Computed values

Crystal	Space group	Method	Result
Mo3RhPt2	P4/mmm, no. 123	LDA	density of states within about 0.2 eV of the Fermi level 0.736 states/eV per atom
CaScNi2Ga2	P-3m1	HISS	computed band gap 0.00 eV